Calculated properties

CuO$_{3}$V (Cm, #8)
functional: HSE06
calculated minimum direct energy gap: 2.15 eV
calculated band gap including spin-orbit coupling: 1.89 eV